Simulation summary

Crystal & Space group & Case & Method & Remark & Result \\
\hline
ZrCp(NMe2)3 adsorbed on bare In0.5Ga0.5As(110) & - & undissociated, 0.51 molecules/nm² & r2SCAN+rVV10 & the alloy is an ordered stand-in & Bader charge on the adsorbate (net, positive for electron loss) 0.09 e; change in vacuum level on adsorption -0.79 eV \\
C & Fd-3m & As on C's site next to a vacancy of C, net spin 1 μB at charge 0 and 0 μB at charge -1 & r2SCAN + one-dimensional multiphonon theory with HSE06 coupling & from an extrapolated curve; other routes probably dominate; such values missed their lab check badly, and real capture can be far faster & hole capture cross section by direct multiphonon emission at 300 K for the defect in charge state -1 2.9e-22 cm² \\
bimolecular gas-phase exchange SnH2(CH3)2 + SiH4 → SnH3(CH3) + SiH3CH3 & - & - & ωB97M-V//ωB97X-D3(BJ) & - & Eckart-barrier tunneling enhancement factor at the highest saddle point at 100 °C 1.2; Eckart-barrier tunneling enhancement factor at the highest saddle point at 200 °C 1.1; Eckart-barrier tunneling enhancement factor at the highest saddle point at 300 °C 1.1; Eckart-barrier tunneling enhancement factor at the highest saddle point at 400 °C 1 \\
amorphous oxide of Ga and Zn in the atomic ratio 2:1 & - & O atom (bonded to 2 Ga and 1 Zn; to 2 Ga without the defect; 3.54 Å from the defect) at an O vacancy (charge +2; the missing O was bonded to 2 Ga and 1 Zn; nearest metals Ga at 1.9 Å, Ga at 2.2 Å, Zn at 2.5 Å, Ga at 3.4 Å and Ga at 3.5 Å) & LAK on r2SCAN geometries & such values missed their lab check; a learned potential made the glass & ¹⁷O quadrupole coupling constant (C_Q) 5.27 MHz \\
wurtzite gallium(III) nitride & P6_3mc & Si–vacancy defect pair (Si_Ga–V_Ga), N↑ − N↓ equivalent to 2 μB at q = 0 and 1 μB at q = -1 & HSE06 hybrid DFT & the spin is unsure; such energies were too low in their lab check & Eem^vert (e⁻ capture, initial q = 0) 1.17 eV; E_opt (vertical), electron photoionization to the conduction band from charge -1 2.25 eV; Eem^vert (h⁺ capture, initial q = -1) 0.96 eV; vertical hole photoionization energy of the defect in charge state 0 2.05 eV \\
elementary step CH3CH2CH3* → CH3CHCH3* + H* on the Al/Cu-terminated η2-CuAl(001) surface, with cell axes ordered b < c < a & - & - & harmonic transition-state theory on rev-vdW-DF2 & this method missed its lab check on barriers & log10 of the forward rate constant in s⁻¹ at 200 °C -0.4; log10 of the forward rate constant in s⁻¹ at 300 °C 1.7; log10 of the forward rate constant in s⁻¹ at 400 °C 3.2; lg(k_rev/s⁻¹) at 300 °C, site-normalised, unit coverages 1.5; log10 of the fraction of gas-phase collisions with the surface that lead to reaction at 300 °C -10.7 \\
4H-carborundum & - & B–Si defect pair (B_C–Si_C), 4H polytype, charge 0, spin 1/2, on the quasi-cubic site of C and the quasi-cubic site of C, about C1 symmetry, nucleus: Si with 4 Si at 2.16 to 2.20 Å, part of the defect, 2.95 Å from the atom with the most spin & HSE06 hybrid DFT & - & Voronoi atomic spin population ρ 0.180 electrons; net s-electron spin within the atom's projector augmented-wave sphere 0.006 electrons; p-projected spin magnetization within the atom's PAW sphere 0.091 electrons; d contribution to the site's PAW-sphere spin magnetisation 0.008 electrons \\
first saddle point for aqueous H3PO4/H3O⁺ cleavage of the Si-N bond of SiH(OH)2-NHSiH3, a cluster model of SiN_x, with H3PO4 as the etchant & - & 3 further explicit waters, etchant at 1 mol/L, its parts already together, associative path; at this point: Si-O forms and H transfer & B3LYP-D4/C-PCM & - & Si(central)–N(leaving) bond length 1.914 Å; imaginary frequency (absolute value) 505 1/cm; Si-O distance (forming bond) 2.175 Å; bond angle between the attacking and departing groups 177 deg \\
Al(acac)* → Al* + acac* on a RuAl(110) slab with an Al/Ru-terminated surface & - & acac: acetylacetonate & harmonic transition-state theory on rev-vdW-DF2 & this method missed its lab check on barriers; a much lower path may exist; DFT didn't follow the whole path & log10 of the forward rate constant in s⁻¹ at 200 °C -0.6; log10 of the forward rate constant in s⁻¹ at 300 °C 1.4; log10 of the forward rate constant in s⁻¹ at 400 °C 2.9; lg(k_rev/s⁻¹) at 300 °C, site-normalised, unit coverages 6.9 \\
gas-phase dissociative ionization e⁻ + La(SMe)3 → La(SMe)2 + SMe⁺ (rearranged) + 2 e⁻ & - & - & CCSD(T)//ωB97X-D3(BJ) & not checked against measurements & thermochemical threshold at 0 K 11.71 eV \\
amorphous InGaZnO4 network & - & one N2 molecule, lowest-energy solute site in one amorphous cell, centred 2.12 Å from the nearest atom of the solute-free host, minimum solute–host separation r(N–Zn) = 2.06 Å & r2SCAN+rVV10 & not checked against measurements; a learned potential made the glass; bonds of the glass change & E(host + dissolved gas) − E(host) − E(free gas) 1.01 eV; ZPE correction to E_sol 0.07 eV \\
tetragonal Ti2CN & I4_1/amd & substitutional Pt on the C site, atomically ordered alloy & r2SCAN meta-GGA & not checked against measurements & dissolution energy of Pt with bulk Pt and diamond as reference states 5.04 eV \\